Formula, Symmetry, System, Method, Calculated bandgap energy [eV]
Hf2SnS5Se, Cm, "sheet, 1 layer", HSE06+D3(BJ), 1.58
Sr₄GaBi, "C2/c, monoclinic", "(110)-oriented surface, 15.1 Å film", HSE12, 0.00
Ta₂Nb₃Fe, "Cm, monoclinic", -, r2SCAN+rVV10, 0.00
Co2CuAl3, P4/mmm, -, HSE12s, 0.00